## Zr3Pd2In (P4/mmm), (110) surface, 4.4 Å film
HSE06 results
E_vac − E_F: 3.80 eV

## (11-20) AgAu surface (P-6m2, no. 187), 5.7 Å slab
WC results
E_vac − E_F: 4.63 eV

## (0001) Pd3Rh2 surface (R-3m, no. 166), 11.1 Å slab
PBEsol results
E_vac − E_F: 5.42 eV

## (11-20) VTiN surface (P3m1, no. 156), 8.7 Å slab
optB88-vdW results
E_vac − E_F: 3.01 eV